Computed values

Crystal & Symmetry & System & Method & Remark & Result \\
\hline
monoclinic ordered Ge$_{0.5}$Si$_{0.5}$O$_{2}$ & Pc & (010) slab, 21.2 Å film & DFT-PBEsol & - & calculated bandgap 2.9 eV \\
monoclinic RuCoGeSi & P2$_{1}$ & (100) slab, 13.9 Å film & DFT-PBE & doubtful: it includes the strain energy of another functional's geometry & surface energy per unit area 1.5 J/m² \\